Simulation summary

Task: estimate the ωB97M(2) with measured sublimation enthalpies result for the Mo(CH2CHCH2)4/HCOOH process for Mo, Mo(CH2CHCH2)4(g) + 12 HCOOH(g) → Mo(s) + 24 CO(g) + 22 H2(g) (remark: the same calculation in ωB97M-V missed its lab check).
Answer: enthalpy change of the reaction at 298 K 16.93 eV

Q: What does ωB97M(2) with measured sublimation enthalpies give for the reaction Rh(Me-amd)(CO)2(g) + 13/2 H2O2(g) → Rh(s) + 4 CO2(g) + 2 HCN(g) + 3 H2(g) + 7 H2O(g) (Me-amd: N,N'-dimethylacetamidinate) (remark: the same calculation in ωB97M-V missed its lab check)?
A: The enthalpy change of the reaction at 298 K is -19.43 eV.

Task: estimate the ωB97M(2) with measured sublimation enthalpies result for the reaction 1/2 [RuF5]2(g) + 5/2 CH3CH2OH(g) → Ru(s) + 5/2 CH3CHO(g) + 5 HF(g) (remark: the same calculation in ωB97M-V missed its lab check).
Answer: enthalpy change of the reaction at 298 K -2.65 eV

Task: estimate the ωB97M(2) with measured sublimation enthalpies and rev-vdW-DF2's formation energy of the solid result for the net ALD reaction MoO2Cl2(g) + 5 SiH2Cl2(g) → MoSi2(s) + 2 H2O(g) + 6 HCl(g) + 3 SiCl2(g) (remark: the same calculation in ωB97M-V missed its lab check).
Answer: enthalpy change of the reaction at 298 K 5.73 eV

Q: What does ωB97M(2) with measured sublimation enthalpies and rev-vdW-DF2's formation energy of the solid give for the reaction TaCl5(g) + 13/2 Si2Cl6(g) → TaSi2(s) + 11 SiCl4(g) (remark: the same calculation in ωB97M-V missed its lab check)?
A: The enthalpy change of the reaction at 298 K is -2.92 eV.

Task: estimate the ωB97M(2) with measured sublimation enthalpies and rev-vdW-DF2's formation energy of the solid result for the reaction Sc(Me-amd)3(g) + 3 Al(CH3CH(CH2)CH3)3(g) → Al3Sc(s) + 9/2 CH3CH(CH3)CH3(g) + 9/2 CH3C(CH2)CH3(g) + 3 CH3CHNCH3(g) + 3 HCN(g) + 3/2 H2(g) (Me-amd: N,N'-dimethylacetamidinate) (remark: the same calculation in ωB97M-V missed its lab check).
Answer: enthalpy change of the reaction at 298 K 7.36 eV

Task: estimate the CCSD(T) with measured sublimation enthalpies and rev-vdW-DF2's formation energy of the solid result for the reaction TiBr4(g) + 3 Al(CH3)3(g) → Al3Ti(s) + 5/2 C2H6(g) + 4 CH3Br(g).
Answer: enthalpy change of the reaction at 298 K 2.32 eV

Task: estimate the ωB97M-V with measured sublimation enthalpies result for the reaction 1/2 [CoCl2]2(g) → Co(s) + Cl2(g) (remark: this method missed its lab check).
Answer: enthalpy change of the reaction at 298 K 1.66 eV

Task: estimate the CCSD(T) with measured sublimation enthalpies and rev-vdW-DF2's formation energy of the solid result for the reaction Ru(acac)2(CO)2(g) + SiCl4(g) + 9 H2(g) → RuSi(s) + 5 C2H4(g) + 2 CO(g) + 4 HCl(g) + 4 H2O(g) (acac: acetylacetonate).
Answer: enthalpy change of the reaction at 298 K 3.19 eV

Task: estimate the ωB97M-V with measured sublimation enthalpies and rev-vdW-DF2's formation energy of the solid result for the reaction Ti(C6H6)2(g) + 2 Al(CH3)2Cl(g) + 39/2 H2(g) → TiAl(s) + Al(CH3)Cl2(g) + 15 CH4(g) (remark: this method missed its lab check).
Answer: enthalpy change of the reaction at 298 K -14.70 eV

Task: estimate the ωB97M(2) with measured sublimation enthalpies and rev-vdW-DF2's formation energy of the solid result for the reaction RuH2(PF3)4(g) + 18 Al(CH3CH(CH2)CH3)3(g) → RuAl6(s) + 12 Al(CH3CH(CH2)CH3)2F(g) + 8 CH3CH(CH3)CH3(g) + 22 CH3C(CH2)CH3(g) + 2 H2(g) + 4 PH3(g) (remark: the same calculation in ωB97M-V missed its lab check).
Answer: enthalpy change of the reaction at 298 K -0.87 eV

Task: estimate the ωB97M-V with measured sublimation enthalpies result for the reaction Ir(C2H4)2(acac)(g) + 3/2 N2H4(g) → Ir(s) + 2 C2H4(g) + 3 HCN(g) + 2 CO(g) + 5 H2(g) (acac: acetylacetonate) (remark: this method missed its lab check).
Answer: enthalpy change of the reaction at 298 K 4.39 eV

Q: What does ωB97M-V with measured sublimation enthalpies and rev-vdW-DF2's formation energy of the solid give for the reaction Co(acac)3(g) + Si2Cl6(g) + 15/2 H2(g) → CoSi2(s) + 2 CH2CO(g) + 5 C2H4(g) + CO(g) + 6 HCl(g) + 3 H2O(g) (acac: acetylacetonate) (remark: this method missed its lab check)?
A: The enthalpy change of the reaction at 298 K is 7.79 eV.

Task: estimate the CCSD(T) with measured sublimation enthalpies and rev-vdW-DF2's formation energy of the solid result for the reaction RhH(PF3)4(g) + Al(N(CH3)2)3(g) → RhAl(s) + 4 PF3(g) + 3 CH3NCH2(g) + 2 H2(g).
Answer: enthalpy change of the reaction at 298 K 3.85 eV

Q: What does ωB97M-V with measured sublimation enthalpies and rev-vdW-DF2's formation energy of the solid give for the reaction Ni(dmap)2(g) + 2 SiH3CH3(g) → NiSi2(s) + CH3N(CH3)CH2C(CH3)O(g) + CH3NCH2(g) + HCHO(g) + C2H2(g) + 5 H2(g) + 2 CH3(g) (dmap: 1-dimethylamino-2-propoxide) (remark: this method missed its lab check)?
A: The enthalpy change of the reaction at 298 K is 7.73 eV.

Q: What does CCSD(T) with measured sublimation enthalpies and rev-vdW-DF2's formation energy of the solid give for the reaction Pt(CH3)2(cod)(g) + 1/2 Si2Cl6(g) → PtSi(s) + CH2CHCCH(g) + 1/2 C2H4(g) + 3/2 C2H2(g) + 2 CH3(g) + 3 HCl(g) (cod: 1,5-cyclooctadiene)?
A: The enthalpy change of the reaction at 298 K is 9.22 eV.